First-principles data

[PBE+D2] BN, two-dimensional crystal, 180°-twisted bilayer, N-on-B stacking: interlayer binding energy of the bilayer = 0.416 J/m²
[r2SCAN+D3(BJ)] GaInSSe, two-dimensional crystal, 180°-twisted bilayer, Se-on-In stacking: interlayer binding energy of the bilayer = 0.253 J/m²
[LDA] MoSe2, two-dimensional crystal, 2L, θ = 180°, Se-over-hollow registry: interlayer binding energy of the bilayer = 0.166 J/m²
[PBE+D3(BJ)] CdCl2, two-dimensional crystal, two monolayers in the same orientation, chlorine above cadmium: interlayer binding energy of the bilayer = 0.183 J/m²
[PET-MAD-S 1.6+D3(BJ) (machine-learned potential)] WS2, two-dimensional crystal, 2L, θ = 180°, S-over-hollow registry: interlayer binding energy of the bilayer = 0.489 J/m²
[vdW-DF2] HfSeTe, two-dimensional crystal, 2L, θ = 180°, Te atop Te: interlayer binding energy of the bilayer = 0.230 J/m²
[LDA] GaSe, two-dimensional crystal, two monolayers in the same orientation, selenium above gallium: interlayer binding energy of the bilayer = 0.145 J/m²
[PBE+D3(BJ)] InSe, two-dimensional crystal, 2L, θ = 180°, Se atop Se: interlayer binding energy of the bilayer = 0.185 J/m²